DFT results

formula  space group  case  method  electron effective mass [m_e]
Ge3Hf3N8  P-6  (0001) plane strained biaxially by -1%  PBEsol  0.31